Computed values

Compound, Functional, Magnitude of the dipole moment [D], E(HOMO) [eV], Calculated HOMO–LUMO gap [eV], Vibrational zero-point energy [kJ mol⁻¹], S° at T = 298 K [J/(mol K)], Harmonic ν̃ of the most intense IR band [1/cm]
gaseous AuMe3(NMe3), PBE0-D3(BJ), 4.18, -6.06, 5.66, 613.2, 483, 3023